First-principles data

When orthorhombic Cd2ZnSe2Te (Imm2) is calculated with B1WC, the theoretical band gap is 1.25 eV.

When hexagonal SnSTe (P6_3mc) (under uniaxial strain of +1% in the [1-100] direction) is calculated with r2SCAN+D3(BJ), the theoretical band gap is 0.00 eV.